formula  space group  system  functional  total magnetization of the cell [Bohr magnetons]  maximum spin magnetic moment on a single atom [Bohr magnetons]
CaO4W  I4_1/amd, no. 141  Ta replacing W (Ta_W), 1 in 6  HLE17  1.004  0.237